crystal, case, method, remark, infrared band strength per cell for out-of-plane polarisation [km/mol]
amorphous SiO2 surface model (OH coverage = 4.1 nm⁻²), "band of the torsion of OH bonded to Si (one mode per cell) at the reacting site before the step O-H* + SiMe3(NEt2) → O-SiMe2(NEt2)* + CH4, 1.5 nm² cell", DFT (PBEsol), "not checked against measurements; one small patch, and a learned potential made the glass; less sure, as it couples to atoms that were held", 9.4